Computed values

The In_Ge-In_Ge complex in diamond-cubic germanium (at the experimental lattice parameters, charge state 0) was studied in r2SCAN meta-GGA (remark: such values missed their lab check; one k-point can split like atoms by about 0.3 eV), where its initial-state Ge 2p core-level binding energy shift relative to the pristine crystal, averaged over 2 atoms at 3.2 Å from the defect center (lower value of 2 inequivalent site types at that distance) equals -0.36 eV, its initial-state Ge 2p core-level binding energy shift relative to the pristine crystal, averaged over 4 atoms at 3.2 Å from the defect center (higher value of 2 inequivalent site types at that distance) equals -0.29 eV, its initial-state E_B(defective) − E_B(pristine) for Ge 2p, averaged over 2 atoms 4.3 Å from the defect center equals -0.08 eV, its initial-state E_B(defective) − E_B(pristine) for Ge 2p, averaged over 4 atoms 5.0 Å from the defect center equals 0.07 eV and its initial-state E_B(defective) − E_B(pristine) for Ge 2p, averaged over 2 atoms 5.1 Å from the defect center equals 0.00 eV.